Simulation summary

compound; space group; system; method; remark; result
β-Ga2O3; C2/m; Li on Ga's site next to Ti on Ga's site, charge +1, spin 1, on the Ga site with 4 O at a mean 1.84 Å and the Ga site with 6 O at a mean 2.00 Å, about C1 symmetry, nucleus: Ga with 4 O at 1.82 to 1.89 Å, 1.89 Å from the atom with the most spin; HSE06 hybrid DFT; the isotropic part lacks core polarization; "⁶⁹Ga isotropic hyperfine coupling -39.3 MHz; b(⁶⁹Ga) (axial hf term, A∥ = a + 2b) 0.62 MHz"
α-AlF3(01-12) at its sixfold-coordinated site; -; reaction Al* + 3 F* + THF(g) → Al vacancy + AlF3(THF)(g) at a top Al atom (originally bonded to 6 F), surface unit cell of 1.92 nm²; HSE06-D3(BJ)//r²SCAN+rVV10; not checked against measurements; overall reaction energy per removed atom 3.62 eV